Computed values

ZnAl2SnO6 (R3), R3 order with 46% unlike pairs
functional: r2SCAN meta-GGA
energy relative to the R3 ordering with 100% unlike pairs: -25.11 meV per atom

Co6 Fe5 In1 (Immm, no. 71)
functional: r2SCAN meta-GGA
atomic volume: 12.0 Å³ per atom

CaCu2Se2 (P-3m1)
functional: v2-sregTM
hole conductivity effective mass (directional harmonic mean): 0.314 m_e

AlF2Br (C2/m)
functional: HSE06+D3
calculated E<sub>g</sub> (direct): 5.882 eV